(NH4)2KSiF7 (P212121), (011) surface by r2SCAN (remark: perhaps lowered by a distortion) => E_surf 0.3 J/m²
LiTiPtAl (F-43m), (331) surface by r2SCAN (remark: may be polar) => E_surf 2.0 J/m²
cubic ScIr₃B(210) surface (Pm3̄m) by r2SCAN => E_surf 2.4 J/m²
orthorhombic LiCaAs(102) surface (Pnma) by r2SCAN => E_surf 0.8 J/m²